With transition-state theory on HSE06-D3(BJ)//r²SCAN+rVV10, we obtain for the etch step (*NH)(*O)2SiF + HF(g) → (*NH)(*O)SiF2 + *OH (HF breaking the Si-O back bond; NH in place of one of the site's O neighbours) on α-cristobalite SiO2(101) with 4.9 single silanols per nm² (1.63 nm² cell) (remark: r2SCAN+rVV10 missed its lab check on barriers) a common logarithm of the rate in s⁻¹ per empty site for crossing the barrier from the gas at 1 Torr and 25 °C of -13.7, a common logarithm of the rate in s⁻¹ per empty site for crossing the barrier from the gas at 1 Torr and 250 °C of -6.9, a common logarithm of the rate in s⁻¹ per empty site for crossing the barrier from the gas at 1 Torr and 600 °C of -3.2, a log10 of the rate constant in s⁻¹ for passage from the adsorbed state through the TS at 25 °C of -13.6, a log10 of the rate constant in s⁻¹ for passage from the adsorbed state through the TS at 250 °C of -2.6 and a log10 of the rate constant in s⁻¹ for passage from the adsorbed state through the TS at 600 °C of 3.2.
Calculations on the reaction RuCp2 → C10H9Ru* + H* (by C-H scission; RuCp2 = bis(cyclopentadienyl)ruthenium) at a full inhibitor layer of butylphosphonic acid (bound by BuPO3H2 → PC4H10O3* + ½ H2; 5.7 per nm²), less one molecule per cell, on bare Ru(0001) surface (1.57 nm² slab cell, gas phase at 10 Pa) with transition-state theory on optB88-vdW//r²SCAN+rVV10 (remark: not checked against measurements; an unconfirmed saddle; assumes that the H is carried off; the reference layer relaxed to a lower form; the top may be a constrained point on the way into the layer; with estimated vibrations) yield a common logarithm of the net per-site reaction rate in s⁻¹ at 150 °C, competition from other reactions ignored of -14.8, a common logarithm of the net per-site reaction rate in s⁻¹ at 250 °C, competition from other reactions ignored of -12.1 and a common logarithm of the net per-site reaction rate in s⁻¹ at 350 °C, competition from other reactions ignored of -10.2.
With PBEsol on HSE06 geometries, we obtain for the carbon-oxygen pair (C_Al–O_i) in α-aluminum(III) oxide (charge 0, spin 1/2, about C1 symmetry, nucleus: Al with 6 O at 1.80 to 2.02 Å, 1.86 Å from the atom with the most spin) (remark: this charge is never the stable one; the sign means little, as η is near 1) a ²⁷Al CQ of 7.61 MHz.
Calculations on NCCN* dissociation to CCN* + N* at the (111) surface of iridium with rev-vdW-DF2 (remark: this method missed its lab check) yield an ETS − EIS, with the adsorbed reactant as initial state of 0.85 eV.
Calculations on an O atom (bonded to 1 In, 1 Ga and 1 Zn at 1.86 to 2.24 Å) in non-crystalline In–Ga–Zn oxide with [In]:[Ga]:[Zn] = 1:2:1 (defect-free quenched configuration #3) with LAK on r²SCAN geometries (remark: such values missed their lab check; a learned potential made the glass) yield a ¹⁷O quadrupole coupling C_Q (eQV_zz/h) of 4.74 MHz.
Calculations on an unsupported 5-cation-layer HfO2 (111) slab cleaved from the cubic Fm-3m phase (2 H2O adsorbed on each surface per 44 Å² cell) with r²SCAN+rVV10 (remark: not checked against measurements; the film left that phase as it relaxed, and what it became depends on the search) yield an average cation Bader charge in cation layer 1 from the surface (averaged over both surfaces) of 2.66 e, an average cation Bader charge in cation layer 2 from the surface (averaged over both surfaces) of 2.66 e and an average cation Bader charge in cation layer 3 from the surface (averaged over both surfaces) of 2.67 e.
Calculations on the CH adlayer on the Mo/N-terminated β-Mo2N(001) surface (in-plane cell area 1.08 nm²) with optB88-vdW//rev-vdW-DF2 (remark: not checked against measurements) yield an average formation energy per adsorbed species at 0.9 per square nanometre, relative to CH4 and H2 in the gas phase of 0.38 eV, an average formation energy per adsorbed species at 3.7 per square nanometre, relative to CH4 and H2 in the gas phase of 0.60 eV and an average formation energy per adsorbed species at 5.6 per square nanometre, relative to CH4 and H2 in the gas phase of 0.72 eV.
Calculations on glide on (111) with slip vector 1/2[1-10] in titanium(III) nitride (TiN) [Fm-3m, no. 225] with PBEsol on r²SCAN geometries (remark: not checked against measurements) yield an unstable SFE with both in-plane and out-of-plane relaxation of 1669 mJ/m².
Calculations on the gas-phase ligand-exchange reaction SnCl4 + SiH2Cl2 → SnHCl3 + SiHCl3 with CCSD(T)//ωB97X-D3(BJ) (remark: not checked against measurements; its basis overbinds saddles with such heavy atoms, so the barrier is probably too low) yield a ΔH‡ (298 K, singlet path, vs. separated reactants) of 134.5 kJ/mol.
Calculations on the gas-phase reaction MoCl3(OH)2 → MoCl3(OH) + OH with a collision-limit estimate on ωB97M-V//PBE0-D3(BJ) (remark: not checked against measurements) yield an upper-limit estimate of log10(k∞ / s⁻¹) at T = 200 °C of -11.0, an upper-limit estimate of log10(k∞ / s⁻¹) at T = 300 °C of -5.9 and an upper-limit estimate of log10(k∞ / s⁻¹) at T = 400 °C of -2.3.
Calculations on a single Pt-for-Rh substitution 0.8 Å deep in Si-terminated RhSi(011) (MnP prototype) (lattice parameters b < a < c) with rev-vdW-DF2 (remark: this method missed its lab check on pure metals) yield a ΔE_sub (Pt from Pt(s), Rh to Rh(s)) of -0.10 eV and a ΔE_seg (this site minus the equivalent site at 3.3 Å depth) of -0.22 eV.
Calculations on an O atom (bonded to 2 In and 1 Zn at 1.92 to 2.14 Å) in amorphous In-Ga-Zn oxide (In:Ga:Zn = 3:1:1) (defect-free, quenched sample 1) with HSE06 on r²SCAN geometries (remark: such values missed their lab check; a learned potential made the glass; the sign means little, as η is near 1) yield a ¹⁷O quadrupole coupling C_Q (eQV_zz/h) of 4.93 MHz.